crystal; case; functional; remark; result
SiH2Cl2 + Al(CH3)3 → SiH2ClCH3 + Al(CH3)2Cl (gas-phase ligand exchange); -; r2SCAN-D4//ωB97X-D3(BJ); not checked against measurements; H(TS) − H(separated reactants) at 298 K on the singlet (S = 0) surface 49.8 kJ/mol
the gas-phase reaction Hf(CH3)2Cp2 + Si(OH)(NH2)3 → Hf(OSi(NH2)3)(CH3)Cp2 + CH4; "second reactant: a molecular model of a silanol on nitride; surface modeled: silicon nitride"; PW6B95-D3(BJ)//ωB97X-D3(BJ); not checked against measurements; H(TS) − H(separated reactants) at 298 K on the singlet (S = 0) surface 2.0 kJ/mol
gas-phase reaction Ir(MeCp)(chd) + H2 → IrH(chd) + MeCpH; chd: 1,3-cyclohexadiene; r2SCAN-D4//PBE0-D3(BJ); "not checked against measurements; the saddle lies below the separated products; oxidative addition wasn't searched"; enthalpy of activation, ΔH‡, at T = 298 K for a single step, with separated reactants as the zero of enthalpy 132.3 kJ/mol
the gas-phase insertion SiH2Cl2 + SiF2 → SiHCl2SiHF2; -; r2SCAN-D4//ωB97X-D3(BJ); the same calculation in ωB97M-V missed its lab check on activation energies; H(TS) − H(separated reactants) at 298 K on the singlet (S = 0) surface 78.3 kJ/mol
gas-phase reaction SiCl(CH3)3 + Si(OH)3(Si(OH)3) → Si(CH3)3(Si(OH)3) + SiCl(OH)3; "second reactant: a molecular model of an oxygen vacancy, which is an Si-Si bond; surface modeled: silica"; PW6B95-D3(BJ)//ωB97X-D3(BJ); "not checked against measurements; another of the model's groups binds in the highest saddle, which may lie too low"; H(TS) − H(separated reactants) at 298 K on the singlet (S = 0) surface 187.5 kJ/mol
gas-phase reaction Co(MeCp)(cod) + H2 → CoH(cod) + MeCpH; cod: 1,5-cyclooctadiene; PBE0-D3(BJ); "not checked against measurements; the products need a change of spin; oxidative addition wasn't searched"; "enthalpy of activation, ΔH‡, at T = 298 K for a single step, with separated reactants as the zero of enthalpy 199.9 kJ/mol; ΔS_act at 298 K, 1 bar (one step, reactants at infinite separation) -99 J/(mol K)"
the gas-phase oxidative addition WCp2 + CH4 → WH(CH3)Cp2; -; r2SCAN-D4//ωB97X-D3(BJ); "the same calculation in ωB97M-V missed its lab check on activation energies; strong spin-orbit coupling is left out"; activation enthalpy ΔH‡ at 298 K for the triplet pathway from isolated reactants 152.0 kJ/mol
the gas-phase reaction GeEt2 → GeHEt + C2H4; -; ωB97M-V//PBE0-D3(BJ); "not checked against measurements; the saddle lies below the separated products"; "enthalpy of activation, ΔH‡, at T = 298 K for one step 73.8 kJ/mol; Δ‡G (one step, 298 K, 1 bar) 78 kJ/mol; Δ‡G (one step, 500 K, 1 bar) 79 kJ/mol; Δ‡G (one step, 700 K, 1 bar) 81 kJ/mol"
gas-phase oxidative-addition pathway from RhCl(CO)2 + CH4 to RhH(CH3)Cl(CO)2; -; PBE0-D3(BJ)//ωB97X-D3(BJ); the same calculation in ωB97M-V missed its lab check on activation energies; H(TS) − H(separated reactants) at 298 K on the singlet (S = 0) surface 63.6 kJ/mol
gas-phase protolysis RuCp2 + HCOOH → Ru(HCOO)Cp + CpH; -; r2SCAN-D4//ωB97X-D3(BJ); "the same calculation in ωB97M-V missed its lab check on activation energies; the saddle lies below the separated products"; H(TS) − H(separated reactants) at 298 K on the singlet (S = 0) surface 164.3 kJ/mol
gas-phase reaction Hf(NMe2)3(NEtMe) → HfH(NMe2)3 + MeN=CHMe; -; r2SCAN-D4//PBE0-D3(BJ); "not checked against measurements; the saddle lies below the separated products"; enthalpy of activation, ΔH‡, at T = 298 K for one step 159.2 kJ/mol
gas-phase reaction Mg(OMe)2 → MgH(OMe) + HCHO; -; ωB97M-V//PBE0-D3(BJ); "not checked against measurements; the saddle lies below the separated products"; "enthalpy of activation, ΔH‡, at T = 298 K for one step 159.6 kJ/mol; Δ‡G (one step, 298 K, 1 bar) 154 kJ/mol; Δ‡G (one step, 500 K, 1 bar) 150 kJ/mol; Δ‡G (one step, 700 K, 1 bar) 144 kJ/mol"